DFT results

Nb₃Bi in Pm3̄n by PET-OMat-S (machine-learned potential) => B0 144 GPa
HfTaPtSe₆ in Cm, 2D sheet, 2-layer-thick film by PBE+D3(BJ) (remark: doubtful) => electronic density of states near the Fermi level (within about 0.2 eV) 0.422 states/eV per atom